Rb<sub>4</sub>IrO<sub>4</sub>(100) in I4/m, No. 87, 16.3 Å film by r2SCAN (remark: not the ground state) => magnetization M 0.3 μ_B/atom
Ti<sub>2</sub>Pt<sub>2</sub>Se<sub>7</sub>Te in Pm, No. 6, platinum-site gallium (next to 5 Se and 1 Te), 1 in 4 by rVV10 => energy of substitution 0.3 eV
HfZr<sub>6</sub>Ti<sub>5</sub>Fe<sub>2</sub>Se<sub>4</sub> in Cm, No. 8 by r2SCAN+rVV10 => theoretical band gap 0.0 eV
AgCu<sub>3</sub>Au<sub>4</sub>Sn<sub>4</sub>(010) in C2/m, No. 12, 6.5 Å film by PBEsol (remark: doubtful: the k-mesh, or the interpolation on it, may be too coarse) => E<sub>vac</sub> − E<sub>F</sub> 4.5 eV
Ta<sub>3</sub>MnRu<sub>2</sub>, (110)-oriented slab, about 9 Å thick, with Ti for the outermost Mn by PBEsol (remark: doubtful) => DOS within ~0.2 eV of E<sub>F</sub> 1.019 states/eV per atom
Hf3Ti2Se9Te in P3m1, neutral Hf vacancy (site 1 of 3), 45-atom cell by r2SCAN+SOC => DOS within ~0.4 eV of E<sub>F</sub> 0.347 states/eV per atom
Ga<sub>2</sub>AlNAs<sub>2</sub> in P3m1, No. 156 by MACE-MPA-0 (machine-learned potential) => Voigt–Reuss–Hill shear modulus 21.81 GPa, aggregate Young's modulus Y (VRH) 59.43 GPa, elastic constant C<sub>11</sub> 88.89 GPa, elastic constant C<sub>12</sub> 61.97 GPa, elastic constant C<sub>13</sub> 51.05 GPa, elastic constant C<sub>33</sub> 152.2 GPa
SrSbVO<sub>5</sub> in P-1, No. 2 by PET-OMat-S+D3(BJ) (machine-learned potential) => cell volume per atom 15 Å3/atom
Sr2PtZn in Amm2, Ga substituting for Zn, 1 in 6 by r2SCAN => lattice parameter a 4.420 angstrom, b-axis length 4.551 angstrom, lattice parameter c 11.39 angstrom, mean distance between the dopant and its 2 nearest neighbours 2.530 angstrom, change in cell volume per atom 0.206 %
Y<sub>2</sub>Au<sub>2</sub>Si<sub>3</sub> in P2<sub>1</sub>/m, No. 11 by HSE06 => DOS within ~0.4 eV of E<sub>F</sub> 0.228 states/eV per atom
Ba2SrReO6 in R-3, neutral Sr-on-Ba antisite, 30-atom cell by r2SCAN+rVV10 => cell spin magnetic moment 3 Bohr magnetons, max. atomic spin moment m<sub>s</sub> 0.538 Bohr magnetons
Mg<sub>7</sub>ZnO<sub>8</sub> in Cm, No. 8, neutral missing oxygen atom (site 2 of 8), 32-atom cell, from the pure elements by r2SCAN+D3(BJ) => ΔE<sub>f</sub> 5.9 eV
TiCuB in Cmcm, No. 63 by r2SCAN => cell volume per atom 11 Å3/atom
pyrite-type ruthenium(IV) sulfide, sulfur-site nitrogen, 1 in 16 by PBEsol => energy of substitution 3.1 eV
Pd<sub>3</sub>Ni(100) in I4/mmm, No. 139, 5.7 Å film by MS1 (remark: doubtful: it includes the strain energy of another functional's geometry) => surface energy 1.7 J/m^2
CdZn<sub>4</sub>S<sub>2</sub>Se<sub>3</sub>(100) in Imm2, No. 44, 3.9 Å film by HSE06 => CBM depth below vacuum 3.1 eV